DFT (r2SCAN) run on Mg6Ni18Ge8Si7 (space group Pm-3, #200), no spin finished: crystallographic density D_x = 6.64 g/cm3, energy of cohesion = 4.40 eV per atom, DOS at the Fermi level = 0.399 per eV per atom
r²SCAN+U fit to orders, Monte Carlo run on CrV3O8 (space group P-1) finished: T_C (energy-mapping method) = 139 K
r²SCAN+rVV10 run on Ag2CdGeTe4 (space group P-42m) finished: volume = 31.7 Å^3/atom
DFT (r2SCAN) run on Y5Fe2Ni (space group P3m1) finished: crystallographic density D_x = 4.89 g/cm3, signed distance to the hull of all other phases (positive above) = 157 meV atom⁻¹, energy of cohesion = 4.27 eV per atom, DOS at the Fermi level = 0.75 per eV per atom